{"compound": "Ca3Pb2Ga2SiO12", "space_group": "I41/acd, No. 142", "method": "r2SCAN", "lattice thermal conductivity in its best direction at 300 K by the Boltzmann equation in r2SCAN [W/(m K)]": 4.20}
{"compound": "In3PS3", "space_group": "Cmc21, No. 36", "method": "r2SCAN", "formation energy [eV per atom]": -0.6}
{"compound": "CuNiMnO4", "space_group": "Imma, No. 74", "system": "temperature: 300", "method": "Boltzmann equation in PET-OMat, on a structure that the potential relaxed and DFT didn't", "remark": "without scattering by spins", "mean lattice thermal conductivity at 300 K by the Boltzmann equation in a learned potential [W/(m K)]": 6.54, "lattice thermal conductivity in its best direction at 300 K by the Boltzmann equation in a learned potential [W/(m K)]": 7.56, "lattice thermal conductivity in its worst direction at 300 K by the Boltzmann equation in a learned potential [W/(m K)]": 5.52, "ratio of the best direction's lattice thermal conductivity to the worst's at 300 K by the Boltzmann equation in a learned potential": 1.37, "mean lattice thermal conductivity with one isotope of each element at 300 K by the Boltzmann equation in a learned potential [W/(m K)]": 6.59, "lattice thermal conductivity along a at 300 K by the Boltzmann equation in a learned potential [W/(m K)]": 5.52}
{"compound": "MgBe2Se3", "space_group": "Cmc21, No. 36", "method": "r2SCAN", "density [g/cm³]": 3.89, "energy above competing phases [meV/atom]": 34, "cohesive energy [eV/atom]": 3.90}